DFT results

We ran r2SCAN+U shifted to the HSE06 gap on monoclinic Ba$_4$ScU$_3$O$_{12}$ (C2/m, no. 12) and found that its 589 nm refractive index along an indicatrix axis inclined at 8° to a is 2.26, its refractive index n$_b$ at 589 nm is 2.28 and its principal refractive index at 589 nm (axis nearly normal to the ab plane) is 2.66.
We ran r2SCAN+rVV10 shifted to the HSE06 gap on Ca4BiS2 (Cmcm) and found that its index of refraction along a at a wavelength of 589 nm is 2.69, its refractive index n$_b$ at 589 nm is 2.37 and its RI at 589 nm (along c) is 2.64.
When monoclinic ZnTi(BO$_3$)$_2$ (P2$_1$/c, no. 14) is calculated with r2SCAN shifted to the HSE06 gap, the 589 nm refractive index for polarization 19° off the c-axis is 2.01, the refractive index n$_b$ at 589 nm is 2.04 and the 589 nm refractive index along an indicatrix axis inclined at 49° to a is 2.09.
When tetragonal LaCuO$_3$ (P4/mbm, no. 127) is calculated with r2SCAN shifted to the HSE06 gap, the refractive index perpendicular to the c axis at 589 nm is 5.03 and the RI at 589 nm (along c) is 5.57.
We ran r2SCAN+rVV10 shifted to the HSE06 gap on triclinic C$_6$H$_{16}$Br$_6$N$_4$O$_4$Re (P$\bar{1}$, no. 2) and found that its 589 nm refractive index for polarization 64° off the c-axis is 1.81, its 589 nm refractive index for polarization 30° off the c-axis is 1.95 and its n (λ = 589 nm, E at 32° to b) is 2.10.
We ran r2SCAN+rVV10 shifted to the HSE06 gap on triclinic C$_{12}$H$_{28}$Cs$_2$MgN$_{12}$O$_{22}$ (P$\bar{1}$, no. 2) and found that its 589 nm refractive index along an indicatrix axis inclined at 15° to a is 1.46, its refractive index at 589 nm nearly normal to the ac plane is 1.72 and its RI at 589 nm (along c) is 1.75.
We ran r2SCAN+rVV10 shifted to the HSE06 gap on Rb3Ac2USe6 (C2/m) and found that its refractive index n$_b$ at 589 nm is 2.08, its index of refraction along a at a wavelength of 589 nm is 2.10 and its n(589 nm, E ⊥ ab) is 2.13.
We ran r2SCAN shifted to the HSE06 gap+SOC on orthorhombic thallium(I) perchlorate (TlClO$_4$) (Pnma, no. 62) and found that its index of refraction along a at a wavelength of 589 nm is 1.77, its refractive index n$_b$ at 589 nm is 1.76 and its RI at 589 nm (along c) is 1.77. In experiments on it, the refractive index is 1.6446 (orthorhombic, at 589 nm, middle principal value) and the refractive index is 1.6427 (at 589 nm, least principal value).
When triclinic AgCuCd$_2$F$_8$ (P$\bar{1}$, no. 2) is calculated with r2SCAN shifted to the HSE06 gap, the n (λ = 589 nm, E at 49° to b) is 1.57, the 589 nm refractive index for polarization 44° off the c-axis is 1.71 and the n (λ = 589 nm, E at 42° to b) is 1.75.
We ran r2SCAN shifted to the HSE06 gap on tetragonal barium manganese arsenide (BaMn$_2$As$_2$) (I4/mmm, no. 139) and found that its refractive index perpendicular to the c axis at 589 nm is 3.63 and its RI at 589 nm (along c) is 4.13.
We ran r2SCAN+rVV10 shifted to the HSE06 gap on tetragonal CsBrCl (I4/mmm, no. 139) and found that its refractive index perpendicular to the c axis at 589 nm is 1.61 and its RI at 589 nm (along c) is 2.85.
When orthorhombic Li$_4$Ra$_3$As$_4$ (Immm, no. 71) is calculated with r2SCAN+rVV10 shifted to the HSE06 gap, the index of refraction along a at a wavelength of 589 nm is 3.29, the refractive index n$_b$ at 589 nm is 3.28 and the RI at 589 nm (along c) is 3.22.